{"compound": "tetragonal Ir5HfSc4", "space_group": "No. 123", "method": "r2SCAN", "shortest Sc–Ir distance [angstrom]": 2.76, "shortest Hf–Ir distance [angstrom]": 2.79}
{"compound": "orthorhombic Ru5FeZr6", "space_group": "No. 71", "method": "r2SCAN", "plasma energy [eV]": 3.24, "Fermi velocity vF (rms) [×10⁵ m/s]": 4.66, "resistivity–mean free path product (ρλ) [×10⁻¹⁶ Ω m²]": 24.8, "minimum plasma frequency [eV]": 3.19, "max. plasma freq. [eV]": 3.28, "electrical resistivity times electron mean free path (ρ·λ) for transport along the best axis [×10⁻¹⁶ Ω m²]": 23.7}
{"compound": "triclinic C20H24N6NiO4", "space_group": "No. 2", "method": "r²SCAN+rVV10", "electric field gradient Vzz at Ni [×10²¹ V/m²]": -10.3, "Ni-site field-gradient asymmetry parameter": 0.71, "absolute value of the nuclear quadrupole coupling constant of nickel [MHz]": 40.5, "maximum nickel nuclear quadrupole resonance (NQR) frequency [MHz]": 21.9}
{"compound": "orthorhombic Ir3La4Ge", "space_group": "No. 25", "method": "r2SCAN", "elastic constant C44 [GPa]": 36.1, "elastic constant C55 [GPa]": 14.9, "elastic constant C66 [GPa]": 18.7}
{"compound": "orthorhombic PtUGe", "space_group": "No. 44", "method": "r2SCAN", "plasma energy [eV]": 0.74, "Fermi velocity vF (rms) [×10⁵ m/s]": 1.10, "resistivity–mean free path product (ρλ) [×10⁻¹⁶ Ω m²]": 108, "minimum plasma frequency [eV]": 0.59, "max. plasma freq. [eV]": 0.90, "electrical resistivity times electron mean free path (ρ·λ) for transport along the best axis [×10⁻¹⁶ Ω m²]": 79.6}
{"compound": "tetragonal Sn2Pd2Rh4B", "space_group": "No. 139", "method": "r2SCAN", "average QTAIM charge of Rh [e]": -0.35, "average QTAIM charge of Pd [e]": -0.30, "average QTAIM charge of Sn [e]": 0.86, "average QTAIM charge of B [e]": 0.27}
{"compound": "Ba2MnNbO6", "space_group": "C2/c", "method": "r²SCAN+U", "density of states effective mass for electrons [mₑ]": 3.0, "effective density of states for electrons at T = 300 K [cm⁻³]": 1.3e+20, "E(next same-spin CB) − E(lowest CB) [eV]": 0.45, "effective mass of holes [mₑ]": 1.2, "density-of-states mass md* for holes [mₑ]": 1.2, "NV (300 K) [cm⁻³]": 3.4e+19}
{"compound": "tetragonal CuSr2O2Se", "space_group": "No. 123", "method": "r²SCAN shifted to the HSE06 gap", "long-wavelength limit of the optical refractive index n∞": 2.33, "high-frequency relative permittivity": 5.44, "refractive index at a wavelength of 589 nm": 2.64, "optical anisotropy Δn in the long-wavelength limit": 0.279, "birefringence at 589 nm": 0.532, "lowest photon energy with direct absorption coefficient α_dir ≥ 1 μm⁻¹ [eV]": 2.46}